Calculated properties

crystal, space group, method, mean mobility of electrons over crystal directions at room temperature [cm² V⁻¹ s⁻¹], directionally averaged hole mobility at room temperature [cm² V⁻¹ s⁻¹]
LiTiRuBi, F-43m, PBEsol on HSE06 bands with spin–orbit coupling, 111.2, 78.17